First-principles data

| crystal | symmetry | system | theory | remark | energy of substitution [eV] |
|---|---|---|---|---|---|
| Ba2AgCu | Pmc21 | substitutional La on the Ba site (next to 4 Ag and 3 Cu), 1 in 16 | PET-OMAD-S (machine-learned potential) | - | 0.23 |
| ZrTiSe4 | P2/m | substitutional Bi on the Zr site, 1 in 4 | PET-OMat-S (machine-learned potential) | doubtful: it includes the strain energy of another functional's geometry | 3.85 |
| Cs2AgAuCl2Br4 | I4/mmm | I substituting for Cl, 1 in 8 | PBEsol | - | 0.49 |
| HfZrSn2S8 | C2/m | substitutional Br on the S site (next to 1 Hf, 1 Sn and 1 Zr), 1 in 32 | r2SCAN | - | -0.69 |
| ScIn4GaN6 | P3 | substitutional Pb on the In site (site 1 of 2), 1 in 12 | r2SCAN+SOC | doubtful: it includes the strain energy of another functional's geometry | 2.47 |
| TiPt4Se10 | P-3m1 | substitutional Bi on the Pt site (site 1 of 2), 1 in 12 | PET-OMAD-S (machine-learned potential) | doubtful: it includes the strain energy of another functional's geometry | 1.12 |
| ilmenite nickel(II) titanate | R-3 | substitutional Lu on the Ti site, 1 in 8 | PBEsol | not the ground state | 0.84 |
| δ-Pd2Al3 | - | substitutional Tl on the Al site (11-fold site), 1 in 27 | PBEsol | - | 1.50 |